First-principles data

Hf$_3$Bi$_2$ [R-3m] by DFT (PBEsol) => theoretical band gap 0.00 eV
Sc$_3$Ir$_2$Cu [P4/mmm] by DFT (r2SCAN) => bulk resistivity at room temperature 12.6 uOhm cm
K$_2$SrSnTe$_4$ [I-42m], uniaxial strain ε = +1.5% along [100] by DFT (r2SCAN) => energy relative to the unstrained structure 0.714 meV/atom, uniaxial stress (+ tensile, − compressive) 0.401 GPa
Ba$_2$TiPdO$_6$ [Fm-3m] by DFT (r2SCAN) (remark: doubtful) => electron band mass 0.36 mₑ
Ba$_2$MgCdZn$_2$Se$_6$ [C2/m], ε$_{biax}$ = +1.6% in the (010) plane by PET-MAD-S 1.6 (machine-learned potential) => energy relative to the unstrained structure 2.674 meV/atom, ⟨σ$_∥$⟩ (tension positive) 1.039 GPa
PtCu2Al [P4/mmm] by DFT (PBEsol) => bulk resistivity at room temperature 9.7 uOhm cm
Rh2CuAl3 [P-3m1] by hybrid DFT (HSE06) => theoretical band gap 0.00 eV
In$_2$Al$_3$Sb$_5$ [R-3m] by MACE-MPA-0 (machine-learned potential) => volume per atom 25.8 Å^3/atom
KLiCdTe$_2$ [I-4m2] by DFT (LDA) => electron band mass 0.14 mₑ
silicon monotelluride [Cmc2$_1$], ε$_{biax}$ = -2% in the (010) plane by LDA (VWN) => theoretical minimum direct band gap 0.229 eV
CsLi$_2$Sb [Amm2] by DFT (PBEsol) => ΔE$_f$ -0.56 eV per atom
Ag$_2$SnSTe$_2$ [P3m1] by PET-MAD-S 1.6 (machine-learned potential) => volume per atom 24.5 Å^3/atom
AgCu$_2$Al [I4/mmm] by r²SCAN+rVV10 => ΔE$_f$ -0.07 eV per atom
AgCu2InSe4 [I-42m] by hybrid DFT (HSE06) => ΔE$_f$ -0.28 eV per atom
AgCuCdSiSe$_4$ [I-4] by SCAN0 => volume per atom 23.7 Å^3/atom
BaSrZnB$_2$O$_6$ [Cm] by MACE-MPA-0 (machine-learned potential) => volume per atom 12.9 Å^3/atom
Tl$_2$CaF$_4$ [I4/mmm] by PET-MAD-S 1.6 (machine-learned potential) => ΔE$_f$ -2.87 eV per atom
YGa2AlN4 [Pm] by DFT (PBEsol) => orientationally averaged effective hole mass (harmonic average) 1.734 mₑ, modulus of rigidity (Hill average) 63.02 GPa, E$_{Hill}$ 167.1 GPa, Poisson's ratio (Voigt–Reuss–Hill average) 0.326, polycrystalline longitudinal sound velocity 6.894 km/s
NaCaLaF$_6$ [P3] by hybrid DFT (HSE06) => lowest optical phonon frequency at Γ (imaginary shown as negative) 93.04 cm⁻¹
LaIrSiO [P4/nmm] by optB88-vdW => density of electronic states g(E) within roughly 0.2 eV on either side of the Fermi level 0.193 states/eV per atom
BaSr$_2$TiSn$_2$O$_9$ [P3m1] by DFT (PBEsol) (remark: without LO-TO splitting) => highest-frequency Γ mode without LO–TO splitting 792 cm⁻¹
Pt$_3$Cd$_2$Cu [P-3m1], lattice fixed to that of Pt$_3$Ag$_2$Cu by DFT (r2SCAN) (remark: without LO-TO splitting) => highest-frequency Γ mode without LO–TO splitting 241 cm⁻¹
IrRh$_2$Te$_3$S$_6$ [C2/m] by PET-OMAD-S (machine-learned potential) (remark: doubtful: the cell and its end members may not have kept one structure) => excess enthalpy over a mechanical mixture of R-3m RhTeS$_2$ and R-3m IrTeS$_2$ -2.469 meV/atom
W2IrCu [Fmmm] by DFT (PBEsol) => density of electronic states g(E) within roughly 0.4 eV on either side of the Fermi level 0.916 states/eV per atom
CoSnSi [P2$_1$/m] by r²SCAN-L => density of electronic states g(E) within roughly 0.2 eV on either side of the Fermi level 0.349 states/eV per atom
Ta$_7$Ir [Pm-3] by DFT (r2SCAN) => density of electronic states g(E) within roughly 0.2 eV on either side of the Fermi level 0.794 states/eV per atom
Cu3PtNi2 [P3m1] by PET-OMat-S (machine-learned potential) => lowest optical phonon frequency at Γ (imaginary shown as negative) 47.00 cm⁻¹
Li$_6$S$_2$Se [I4/mmm], ε$_{biax}$ = -0.75% in the (001) plane by DFT (PBEsol) => energy relative to the unstrained structure 0.503 meV/atom, ⟨σ$_∥$⟩ (tension positive) -0.684 GPa
Mg$_2$PbSiSb$_4$ [I-4], ε$_{biax}$ = -0.8% in the (001) plane by DFT (r2SCAN) => energy relative to the unstrained structure 0.686 meV/atom, ⟨σ$_∥$⟩ (tension positive) -0.417 GPa
silver metaborate [I-42d] by DFT (PBEsol) => modulus of rigidity (Hill average) 84.33 GPa, E$_{Hill}$ 223.1 GPa, elastic constant C$_{11}$ 342.1 GPa, elastic constant C$_{12}$ 137.8 GPa, elastic constant C$_{13}$ 165.3 GPa
ScBiS$_2$ [C2/c], uniaxial strain ε = -0.8% along [010] by DFT (PBEsol) => lowest optical phonon frequency at Γ (imaginary shown as negative) 35.89 cm⁻¹
Sc$_4$Bi$_2$AsTe [Cmmm] by MS1 => ΔE$_f$ -1.04 eV per atom